Simulation summary

Crystal	Symmetry	Case	Method	Remark	Result	lab value
Sr2AuP	R3m	-	DFT (PBEsol)	without LO-TO splitting	highest optical phonon frequency at Γ 220 cm^-1	-
W2MoGeC4	P3m1	-	r2SCAN+rVV10	-	calculated Eg 0.00 eV	-
Sc2InY2N5	I4mm	-	MS1	-	effective mass of electrons 0.28 m_e	-
chalcopyrite copper aluminum disulfide	I-42d	uniaxially strained by +1% along [001]	DFT (r2SCAN)	-	low-frequency dielectric constant 7.9	unstrained CuAlS2 (I-42d): static permittivity = 7